Simulation summary

rutile SnO2 [P4_2/mnm], N_{O}, charge +3, spin 1, about C1 symmetry, nucleus: Sn with 6 O at 1.96 to 2.30 Å, 3.15 Å from the atom with the most spin | HSE06 (remark: this charge is never the stable one; the isotropic part lacks core polarization) | Fermi contact term of the ¹¹⁹Sn hyperfine interaction: -36.9 MHz | A_dip(¹¹⁹Sn) (A∥ = A_iso + 2A_dip): -6.97 MHz